{"formula": "organosilicate glass (SiCOH) with one methyl group to three Si (modelled as Si30C10O55H30)", "case": "one H2 molecule, at one cell's lowest site, centred 3.01 Å from the nearest atom of the undisturbed glass, closest contact H to O 2.67 Å, at rest", "xc": "r²SCAN+rVV10", "remark": "the glass is a bond-switching model", "net Bader charge on the molecule [e]": 0.00, "intramolecular bond length [Å]": 0.746, "largest atomic displacement u_max (glass atoms only) [Å]": 0.05, "energy cost of deforming the glass [eV]": 0.00}
{"formula": "borophosphosilicate glass with three B and two P to 14 Si (modelled as Si28B6P4O75)", "case": "one HF molecule, at one cell's lowest site, centred 2.08 Å from the nearest atom of the undisturbed glass, closest contact H to O 1.31 Å, at rest", "xc": "r²SCAN+rVV10", "remark": "the glass is a bond-switching model; for the intact gas, which may also react with the glass", "net Bader charge on the molecule [e]": -0.06, "intramolecular bond length [Å]": 1.029, "largest atomic displacement u_max (glass atoms only) [Å]": 0.29, "energy cost of deforming the glass [eV]": 0.34}
{"formula": "amorphous silicon oxycarbide with 9% C and no H (modelled as Si42C10O64)", "case": "one HF molecule, at one cell's lowest site, centred 2.62 Å from the nearest atom of the undisturbed glass, closest contact H to O 1.69 Å, at rest", "xc": "r²SCAN+rVV10", "remark": "the glass is a bond-switching model; for the intact gas, which may also react with the glass", "net Bader charge on the molecule [e]": -0.03, "intramolecular bond length [Å]": 0.959, "largest atomic displacement u_max (glass atoms only) [Å]": 0.30, "energy cost of deforming the glass [eV]": 0.11}
{"formula": "Si22C22O33H66 model of organosilicate glass (SiCOH) with a methyl-to-silicon ratio of 1", "case": "one H2 molecule, at one cell's bottleneck, centred 1.28 Å from the nearest atom of the undisturbed glass, closest contact H to H 2.20 Å, at the transition state", "xc": "r²SCAN+rVV10", "remark": "the glass is a bond-switching model", "net Bader charge on the molecule [e]": 0.00, "intramolecular bond length [Å]": 0.744, "largest atomic displacement u_max (glass atoms only) [Å]": 2.03, "energy cost of deforming the glass [eV]": 0.19}
{"formula": "Si40O40N18C10H14 model of amorphous SiOCN with 11 at.% hydrogen", "case": "one triplet O2 molecule, at one cell's bottleneck, in a ring of 11 Si, 1 C, 3 N and 7 O atoms, centred 2.2 Å from the nearest atom of the undisturbed glass, closest contact O to H 2.36 Å, at the transition state", "xc": "r²SCAN+rVV10", "remark": "the glass is a bond-switching model; the search can miss sites where the gas takes an electron or reacts", "net Bader charge on the molecule [e]": -0.02, "molecular spin moment ratio μ_mol/μ_free": 0.99, "intramolecular bond length [Å]": 1.226, "largest atomic displacement u_max (glass atoms only) [Å]": 0.14, "energy cost of deforming the glass [eV]": 0.04}
{"formula": "Al2O3 with an amorphous structure", "case": "one N2 molecule, at one cell's lowest site, centred 2.35 Å from the nearest atom of the undisturbed glass, closest contact N to Al 2.20 Å, at rest", "xc": "r²SCAN+rVV10", "remark": "a learned potential made the glass; for the intact gas, which may also react with the glass", "net Bader charge on the molecule [e]": -0.16, "intramolecular bond length [Å]": 1.112, "largest atomic displacement u_max (glass atoms only) [Å]": 0.36, "energy cost of deforming the glass [eV]": 0.48}
{"formula": "HfSiO4 with an amorphous structure", "case": "one H2O molecule, at one cell's bottleneck, in a ring of 2 Hf, 5 Si and 7 O atoms, centred 1.46 Å from the nearest atom of the undisturbed glass, closest contact H to O 1.60 Å, at the transition state", "xc": "r²SCAN+rVV10", "remark": "a learned potential made the glass; for the intact gas, which may also react with the glass; a lower path may be missing", "net Bader charge on the molecule [e]": -0.02, "bond length (maximum over the molecule's bonds) [Å]": 0.989, "largest atomic displacement u_max (glass atoms only) [Å]": 1.01, "energy cost of deforming the glass [eV]": 1.51}
{"formula": "a-SiN:H with 20 at.% H (Si44N62H26 model)", "case": "one N2 molecule, at one cell's lowest site, centred 2.1 Å from the nearest atom of the undisturbed glass, closest contact N to H 1.99 Å, at rest", "xc": "r²SCAN+rVV10", "remark": "the glass is a bond-switching model; for the intact gas, which may also react with the glass", "net Bader charge on the molecule [e]": -0.07, "intramolecular bond length [Å]": 1.114, "largest atomic displacement u_max (glass atoms only) [Å]": 0.54, "energy cost of deforming the glass [eV]": 0.14}
{"formula": "amorphous SiO2", "case": "one N2 molecule, at one cell's lowest site, centred 3.4 Å from the nearest atom of the undisturbed glass, closest contact N to O 3.27 Å, at rest", "xc": "r²SCAN+rVV10", "remark": "a learned potential made the glass", "net Bader charge on the molecule [e]": 0.00, "intramolecular bond length [Å]": 1.112, "largest atomic displacement u_max (glass atoms only) [Å]": 0.02, "energy cost of deforming the glass [eV]": 0.00}
{"formula": "Si28B24N54C8H10 model of amorphous SiBCN with 8 at.% hydrogen", "case": "one N2 molecule, at one cell's bottleneck, in a ring of 8 Si, 3 B and 11 N atoms, centred 1.91 Å from the nearest atom of the undisturbed glass, closest contact N to H 2.21 Å, at the transition state", "xc": "r²SCAN+rVV10", "remark": "the glass is a bond-switching model; for the intact gas, which may also react with the glass", "net Bader charge on the molecule [e]": -0.06, "intramolecular bond length [Å]": 1.113, "largest atomic displacement u_max (glass atoms only) [Å]": 0.50, "energy cost of deforming the glass [eV]": 0.35}
{"formula": "ZrO2 with an amorphous structure", "case": "one H2 molecule, at one cell's lowest site, centred 2.37 Å from the nearest atom of the undisturbed glass, closest contact H to O 2.31 Å, at rest", "xc": "r²SCAN+rVV10", "remark": "a learned potential made the glass; for the intact gas, which may also react with the glass", "net Bader charge on the molecule [e]": -0.01, "intramolecular bond length [Å]": 0.754, "largest atomic displacement u_max (glass atoms only) [Å]": 0.14, "energy cost of deforming the glass [eV]": 0.05}
{"formula": "TiSi2O6 with an amorphous structure", "case": "one H2 molecule, at one cell's bottleneck, in a ring of 3 Ti, 4 Si and 7 O atoms, centred 2.05 Å from the nearest atom of the undisturbed glass, closest contact H to O 2.15 Å, at the transition state", "xc": "r²SCAN+rVV10", "remark": "a learned potential made the glass", "net Bader charge on the molecule [e]": 0.00, "intramolecular bond length [Å]": 0.741, "largest atomic displacement u_max (glass atoms only) [Å]": 0.34, "energy cost of deforming the glass [eV]": 0.14}
{"formula": "a-C:H network whose H atomic fraction is 36% (represented by C96H54)", "case": "one CO2 molecule, at one cell's lowest site, centred 2.69 Å from the nearest atom of the undisturbed glass, closest contact O to H 2.46 Å, at rest", "xc": "r²SCAN+rVV10", "remark": "the glass is a bond-switching model; for the intact gas, which may also react with the glass", "net Bader charge on the molecule [e]": -0.04, "bond length (maximum over the molecule's bonds) [Å]": 1.170, "largest atomic displacement u_max (glass atoms only) [Å]": 0.06, "energy cost of deforming the glass [eV]": 0.01}
{"formula": "amorphous Al2SiO5", "case": "one H2O molecule, at one cell's lowest site, centred 1.87 Å from the nearest atom of the undisturbed glass, closest contact H to O 1.39 Å, at rest", "xc": "r²SCAN+rVV10", "remark": "a learned potential made the glass; for the intact gas, which may also react with the glass", "net Bader charge on the molecule [e]": -0.10, "bond length (maximum over the molecule's bonds) [Å]": 1.063, "largest atomic displacement u_max (glass atoms only) [Å]": 0.62, "energy cost of deforming the glass [eV]": 0.85}
{"formula": "OSG (SiCOH) with a Si-CH2-Si to Si-O-Si ratio of 1:3 (Si32C16O48H32 cell)", "case": "one HCl molecule, at one cell's lowest site, centred 2.56 Å from the nearest atom of the undisturbed glass, closest contact H to O 1.74 Å, at rest", "xc": "r²SCAN+rVV10", "remark": "the glass is a bond-switching model", "net Bader charge on the molecule [e]": -0.03, "intramolecular bond length [Å]": 1.311, "largest atomic displacement u_max (glass atoms only) [Å]": 0.16, "energy cost of deforming the glass [eV]": 0.04}
{"formula": "amorphous MgSiO3", "case": "one H2 molecule, at one cell's lowest site, centred 2.13 Å from the nearest atom of the undisturbed glass, closest contact H to Mg 2.09 Å, at rest", "xc": "r²SCAN+rVV10", "remark": "a learned potential made the glass", "net Bader charge on the molecule [e]": -0.02, "intramolecular bond length [Å]": 0.756, "largest atomic displacement u_max (glass atoms only) [Å]": 0.07, "energy cost of deforming the glass [eV]": 0.03}